Computed values

According to DFT-r2SCAN, interstitial O in amorphous InGaZnO4 (charge -2, as an oxide ion, with O bonded to Ga at 1.90 Å, Zn at 2.05 Å, In at 2.19 Å, Zn at 2.20 Å) (remark: a learned potential made the glass) has a highest harmonic LVM wavenumber of the defect in a rigid host of 531 cm^-1 and a QTAIM charge of that O atom of -1.32 e.
According to DFT-r2SCAN, the N dopant at the O site of amorphous In-Zn-O with cation ratio In:Zn = 2:1 (charge -1, as a nitride ion, with N bonded to Zn at 2.04 Å, Zn at 2.13 Å, In at 2.18 Å, In at 2.28 Å, In at 2.45 Å) (remark: a learned potential made the glass; in a larger cell the conduction band may take its electrons) has a highest harmonic LVM wavenumber of the defect in a rigid host of 508 cm^-1 and a QTAIM charge of that N atom of -1.53 e.
According to DFT-r2SCAN, interstitial O in amorphous Ga2O3 (charge -2, as an oxide ion, with O bonded to Ga at 1.93 Å, Ga at 2.00 Å, Ga at 2.07 Å, Ga at 2.33 Å) (remark: a learned potential made the glass) has a highest harmonic LVM wavenumber of the defect in a rigid host of 541 cm^-1 and a QTAIM charge of that O atom of -1.35 e.
At the DFT-r2SCAN level, interstitial Cl in amorphous In-Ga-Zn oxide (In:Ga:Zn = 3:2:1) (charge -1, as a chloride ion, with Cl bonded to In at 2.56 Å, Zn at 2.64 Å, In at 2.94 Å) (remark: a learned potential made the glass) shows a highest harmonic LVM wavenumber of the defect in a rigid host of 234 cm^-1 and a QTAIM charge of that Cl atom of -0.64 e.
According to DFT-r2SCAN, the N dopant at the O site of amorphous Ga-Zn-O with cation ratio Ga:Zn = 5:1 (charge -1, as a nitride ion, with N bonded to Ga at 1.89 Å, Ga at 1.91 Å, Ga at 1.98 Å, Zn at 2.05 Å) (remark: a learned potential made the glass) has a highest harmonic LVM wavenumber of the defect in a rigid host of 696 cm^-1 and a QTAIM charge of that N atom of -1.63 e.